compound; system; theory; remark; Δz of In from the topmost clean-surface atoms (positive outward) [Å]; In offset from the lattice site [Å]; nearest-neighbor In–Si distance [Å]; QTAIM charge of In [e]; greatest distance moved by a host atom [Å]
substitutional In on the Ti site 1.3 Å below the Si-terminated C49-TiSi2(021) surface; a < c < b, In relaxes to an off-lattice position; rev-vdW-DF2; the real surface would probably be partly covered by its own adatoms; 0.35; 1.65; 2.71; 0.39; 0.45